First-principles data

* ZrCp(NMe2)3 adsorbed on TiN(111), with a full layer of O in the places of the next N, and H on one O in three, coverage 0.62 per nm², intact: r2SCAN+rVV10 (remark: an idealized termination; at best metastable, as a reacted form is lower in r2SCAN+rVV10) E_def(surface) 0.01 eV, energy cost of distorting the adsorbate from its free geometry to its adsorbed geometry 0.06 eV, adsorbate-slab interaction energy, excluding deformation energies -1.06 eV, ΔE_c,nl on adsorption (nonlocal dispersion term) -0.65 eV
* Mo(NMe2)4 adsorbed on amorphous SiO2 with 4.1 Si-CH3 per nm², coverage 0.69 per nm², intact: r2SCAN+rVV10 (remark: one small patch, and a learned potential made the glass) E_def(surface) 0.01 eV, energy cost of distorting the adsorbate from its free geometry to its adsorbed geometry 0.06 eV, adsorbate-slab interaction energy, excluding deformation energies -0.73 eV, ΔE_c,nl on adsorption (nonlocal dispersion term) -0.55 eV
* HfBr4 on Si(100)-(2×1) where every dimer carries one OH on one atom and one H on the other, the OH always on the same side of the row, coverage 0.85 per nm², intact: r2SCAN+rVV10 E_def(surface) 0.27 eV, energy cost of distorting the adsorbate from its free geometry to its adsorbed geometry 0.50 eV, adsorbate-slab interaction energy, excluding deformation energies -1.94 eV, ΔE_c,nl on adsorption (nonlocal dispersion term) -0.46 eV, change in zero-point vibrational energy on adsorption 0.01 eV, highest harmonic ν̃ of the adsorbate 257 cm⁻¹
* HCl on a-HfO2 with 6.7 F per nm², coverage 0.84 per nm², intact: r2SCAN+rVV10 (remark: one small patch, and a learned potential made the glass; the surface is metastable, as it has a lower form; at best metastable, as a reacted form is lower in r2SCAN+rVV10) E_def(surface) 0.20 eV, energy cost of distorting the adsorbate from its free geometry to its adsorbed geometry 0.01 eV, adsorbate-slab interaction energy, excluding deformation energies -0.85 eV, ΔE_c,nl on adsorption (nonlocal dispersion term) -0.15 eV, change in zero-point vibrational energy on adsorption 0.07 eV, highest harmonic ν̃ of the adsorbate 2660 cm⁻¹
* SiI4 adsorbed on amorphous Al2O3 with 7.2 OH per nm², coverage 0.90 per nm², intact: r2SCAN+rVV10 (remark: one small patch, and a learned potential made the glass; the surface is metastable, as it has a lower form; at best metastable, as a reacted form is lower in r2SCAN+rVV10) E_def(surface) 0.58 eV, energy cost of distorting the adsorbate from its free geometry to its adsorbed geometry 1.15 eV, adsorbate-slab interaction energy, excluding deformation energies -2.55 eV, ΔE_c,nl on adsorption (nonlocal dispersion term) -0.55 eV, change in zero-point vibrational energy on adsorption 0.01 eV, highest harmonic ν̃ of the adsorbate 381 cm⁻¹
* H2O2 on bare C54-phase TiSi2(001), coverage 0.64 per nm², intact: r2SCAN+rVV10 (remark: the thin slab distorts; the surface is metastable, as it has a lower form; at best metastable, as a reacted form is lower in r2SCAN+rVV10) E_def(surface) 0.04 eV, energy cost of distorting the adsorbate from its free geometry to its adsorbed geometry 0.04 eV, adsorbate-slab interaction energy, excluding deformation energies -1.26 eV, ΔE_c,nl on adsorption (nonlocal dispersion term) -0.16 eV, change in zero-point vibrational energy on adsorption 0.01 eV, highest harmonic ν̃ of the adsorbate 3642 cm⁻¹
* HfCp(NMe2)3 adsorbed on hydroxylated rutile SnO2(110), with 4.7 terminal OH and 4.7 bridging OH per nm², coverage 0.78 per nm², intact: r2SCAN+rVV10 (remark: the gap nearly closes, so it's sensitive to the cell and method; at best metastable, as a reacted form is lower in r2SCAN+rVV10) E_def(surface) 0.13 eV, energy cost of distorting the adsorbate from its free geometry to its adsorbed geometry 0.09 eV, adsorbate-slab interaction energy, excluding deformation energies -1.15 eV, ΔE_c,nl on adsorption (nonlocal dispersion term) -0.68 eV
* AsH3 adsorbed on a free monolayer of h-BN, coverage 0.74 per nm², intact: r2SCAN+rVV10 E_def(surface) 0.00 eV, energy cost of distorting the adsorbate from its free geometry to its adsorbed geometry 0.00 eV, adsorbate-slab interaction energy, excluding deformation energies -0.20 eV, ΔE_c,nl on adsorption (nonlocal dispersion term) -0.12 eV, change in zero-point vibrational energy on adsorption 0.02 eV, highest harmonic ν̃ of the adsorbate 2195 cm⁻¹
* CH2 adsorption complex on clean W(110), coverage 0.88 per nm², intact: r2SCAN+rVV10 E_def(surface) 0.09 eV, energy cost of distorting the adsorbate from its free geometry to its adsorbed geometry 0.60 eV, adsorbate-slab interaction energy, excluding deformation energies -5.71 eV, ΔE_c,nl on adsorption (nonlocal dispersion term) -0.18 eV, change in zero-point vibrational energy on adsorption 0.13 eV, highest harmonic ν̃ of the adsorbate 3072 cm⁻¹
* silylating agent trimethylchlorosilane adsorbed on unpassivated platinum (111), coverage 0.94 per nm², intact: r2SCAN+rVV10 (remark: at best metastable, as a reacted form is lower in r2SCAN+rVV10) E_def(surface) 0.03 eV, energy cost of distorting the adsorbate from its free geometry to its adsorbed geometry 0.05 eV, adsorbate-slab interaction energy, excluding deformation energies -0.88 eV, ΔE_c,nl on adsorption (nonlocal dispersion term) -0.50 eV
* tricarbonyl(1,3-cyclohexadiene)ruthenium adsorbed on Si0.5Ge0.5(100)-(2×1), with one H on each dimer atom, coverage 0.82 per nm², intact: r2SCAN+rVV10 (remark: one random arrangement of the alloy) E_def(surface) 0.00 eV, energy cost of distorting the adsorbate from its free geometry to its adsorbed geometry 0.01 eV, adsorbate-slab interaction energy, excluding deformation energies -0.50 eV, ΔE_c,nl on adsorption (nonlocal dispersion term) -0.40 eV
* OH adsorbed on θ-TaN(0001) terminated by a complete layer of NH at the sites of the next N, coverage 1.12 per nm², intact: r2SCAN+rVV10 (remark: an idealized termination; at best metastable, as a reacted form is lower in r2SCAN+rVV10; a bond of the surface opens) E_def(surface) 3.04 eV, energy cost of distorting the adsorbate from its free geometry to its adsorbed geometry 0.01 eV, adsorbate-slab interaction energy, excluding deformation energies -5.14 eV, ΔE_c,nl on adsorption (nonlocal dispersion term) -0.01 eV, change in zero-point vibrational energy on adsorption 0.13 eV, highest harmonic ν̃ of the adsorbate 3805 cm⁻¹